SrCaMo₂O₈ (space group I-4m2, #119), neutral Mo vacancy defect (site 2 of 2), 36-atom supercell, elemental reference states by HSE06 => defect formation energy 17.09 eV
Ti7CN6 (space group C2/m), neutral N vacancy (site 1 of 3), 42-atom cell, from the pure elements by r2SCAN => defect formation energy 3.06 eV